{"compound": "DyZnAsO", "space_group": "R-3m", "method": "HSE06", "energy of formation [eV per atom]": -1.9}